{"compound": "ordered AlSb₀.₅As₀.₅", "space_group": "#115", "system": "Mn interstitial (Mnᵢ), alloy with ordered site occupancies", "method": "DD-RSH-CAM", "shortest Mn–Al bond length, q = +2 [Å]": 2.80, "shortest Mn–Al bond length, q = +1 [Å]": 2.80}